Calculated properties

Crystal & Case & Functional & Remark & Calculated mean energy of the majority-spin Mn d level in the gap above the valence band edge [eV] & Calculated majority-spin in-gap Mn d level, bottom relative to E$_{VBM}$ [eV] & Calculated majority-spin Mn d gap-level top, E − E$_{VBM}$ [eV] & Majority-spin in-gap Mn d level occupation [%] & Fraction on Mn of the majority-spin Mn d level in the gap [%] \\
\hline
2H-WS2 (P63/mmc) with Mn on 4.17% of the W sites (7.7×10²⁰ cm⁻³) & bulk layered crystal, periodic array of neutral dopants, at the undoped r2SCAN+rVV10 lattice, site symmetry mm2, no spin-orbit coupling & r²SCAN on r²SCAN+rVV10 geometries & not checked against measurements; another form is close in energy, and other methods may prefer it; the valence band edge is ill-defined & 0.86 & 0.62 & 1.04 & 0.0 & 47 \\